First-principles data

trigonal Na2MgFeH6 (space group P-3m1); DFT-r2SCAN; average volume per atom 11.3 Å³ per atom
hexagonal BaMg3Se4 (space group P63/mmc); DFT-PBE; average volume per atom 24.2 Å³ per atom
hexagonal RbZnSb (space group P63/mmc); r2SCAN+rVV10; average volume per atom 32.9 Å³ per atom
tetragonal Rb2KVCl5 (space group P4/mmm); DFT-PBEsol; average volume per atom 28.5 Å³ per atom